Calculated properties

With HSE06, we obtain for Cs3SeO4H (space group P-43m, No. 215) an E_f of -1.15 eV/atom.
Calculations on InGa3Sb4Se4 (space group Cm) with LDA yield an E_f of -0.31 eV/atom.
With PBEsol, we obtain for Ti3Ir2AgGaAl2 (space group Amm2) an E_f of -0.62 eV/atom.
With LDA, we obtain for LiBiF4 (space group I4_1/amd, No. 141) (remark: doubtful: it includes the strain energy of another functional's geometry) an E_f of -2.71 eV/atom.
With MACE-MPA-0 (machine-learned potential), we obtain for Zr3N4 (space group C2/m) an E_f of -1.54 eV/atom.
With LDA, we obtain for Pd7Sn (space group Fm-3m, No. 225) an E_f of -0.28 eV/atom.
With LDA, we obtain for ordered PbZnS0.5Se1.5 (space group Pm, No. 6) (remark: doubtful: it includes the strain energy of another functional's geometry) an E_f of -0.46 eV/atom.
With vdW-DF2, we obtain for ordered Mg0.5Cd0.5Se (space group I4_1/amd, No. 141) an E_f of -0.87 eV/atom.
Calculations on Ca2SrCl6 (space group P-62m, No. 189) with vdW-DF2 yield an E_f of -2.72 eV/atom.
Calculations on TiNb2Ru3 (space group P4/mmm, No. 123) with optB88-vdW (remark: doubtful: it includes the strain energy of another functional's geometry) yield an E_f of -0.37 eV/atom.
Calculations on YGaO2Se (space group P4mm, No. 99) with SevenNet-0 (machine-learned potential) yield an E_f of -2.20 eV/atom.
Calculations on InB2N3 (space group P3m1, No. 156) with SevenNet-l3i5 (machine-learned potential) yield an E_f of -0.09 eV/atom.